First-principles data

DFT (PBE) predicts that neutral V_S in CaSO4 (F-43m) (24-atom supercell, elemental reference states) has a defect formation energy of 13.8 eV.
LAK predicts that neutral V_Au in aurostibite (AuSb2) (24-atom host supercell, Au-rich regime) (remark: doubtful: it includes the strain energy of another functional's geometry) has a defect formation energy of 1.1 eV.
PBEsol+D3 gives a neutral Se-on-Bi antisite (next to 6 Se) in laitakarite (Bi4Se3) (R-3m) (28-atom cell, Se-rich) a defect formation energy of 1.0 eV.
DFT (PBE) predicts that neutral V_O (site 1 of 4) in CdZn5O6 (R3) (24-atom supercell, elemental reference states) (remark: doubtful: it includes the strain energy of another functional's geometry) has a defect formation energy of 3.7 eV.
DFT (PBE) predicts that neutral V_O (next to 1 Si and 2 Sn) in Sn2SiGeO8 (Immm) (24-atom supercell, elemental reference states) (remark: doubtful: it includes the strain energy of another functional's geometry) has a defect formation energy of 3.5 eV.
DFT (PBEsol) gives neutral V_C in a sheet of LaCI (24-atom supercell, elemental reference states) a defect formation energy of 1.2 eV.
DFT (PBEsol) predicts that a neutral Ba vacancy (site 1 of 2) in Ba2SrTi3O9 (Amm2) (30-atom cell, from the pure elements) has a defect formation energy of 9.0 eV.
PET-OMat-S (machine-learned potential) gives neutral V_Ge in ordered Ge0.125Si0.875 (C2/m) (32-atom host supercell, Ge-rich regime) (remark: doubtful: the cell, or its vacuum, may be too small for this result) a defect formation energy of 3.1 eV.